Simulation summary

With rev-vdW-DF2, we obtain for solid Os3(CO)9Se2 (molecular crystal, space group P-1, 2 formula units per primitive cell) (remark: this method missed its lab check on differences between like compounds) a ZPE correction to the sublimation energy of -3.2 kJ/mol.